r2SCAN+rVV10 run on Fr2Mn3S4 [Ibam] finished: electron effective mass along the a axis = 1.7 m₀, effective mass of electrons along the crystallographic b axis = 4.3 m₀, me*[001] = 9.6 m₀
r2SCAN meta-GGA run on Y6P3Se2S [C2/m, #12] finished: ε″ (interband, 3 eV) = 5.0, ε″ (interband, 5 eV) = 7.6
r2SCAN meta-GGA run on In3Pd2Zr3 [P-62m, #189] finished: plasma frequency ωp = 2.82 eV, Fermi-surface rms average of vF = 2.95 ×10⁵ m/s, figure of merit ρ0λ = 22.6 ×10⁻¹⁶ Ω m², minimum plasma frequency = 2.06 eV, maximum plasma frequency = 3.92 eV, resistivity × MFP along the best axis = 14.2 ×10⁻¹⁶ Ω m²
r2SCAN shifted to the HSE06 gap run on Sb2O2(Se2O5)(SeO3)2 [Pc] finished: long-wavelength limit of the optical refractive index n∞ = 1.94, ion-clamped dielectric constant = 3.78, refractive index at a wavelength of 589 nm = 1.99, long-wavelength birefringence = 0.062, birefringence at 589 nm = 0.071, Abbe number = 27
r2SCAN meta-GGA run on Zr2MgS4 [P2/m, #10] finished: spectral reflectance R(λ) at 450 nm = 32 %, spectral reflectance R(λ) at 550 nm = 16 %, spectral reflectance R(λ) at 633 nm = 9 %, spectral reflectance R(λ) at 650 nm = 12 %
r2SCAN+rVV10 run on ReCs2I5Br [I4mm, #107] finished: calculated minimum direct band gap = 1.46 eV, bandgap calculated with spin–orbit coupling (SOC) = 1.22 eV
r2SCAN meta-GGA run on TaNb5Pt2 [P-4m2] (remark: metallic, and in good metals electrons carry most of the heat) finished: Pugh's ratio B/G = 2.39, P-wave velocity VP = 5.25 km/s, transverse speed of sound = 2.72 km/s, vm = 3.04 km/s, θD = 351 K, minimum lattice contribution to the thermal conductivity = 0.89 W m-1 K-1
r2SCAN+rVV10 run on Ag3SiSe4 [I-42m, #121] finished: ε″ (interband, 0.5 eV) = 13, ε″ (interband, 0.75 eV) = 12, ε″ (interband, 1 eV) = 7.9, ε″ (interband, 1.25 eV) = 2.7, ε″ (interband, 1.5 eV) = 1.2, ε″ (interband, 2 eV) = 0.76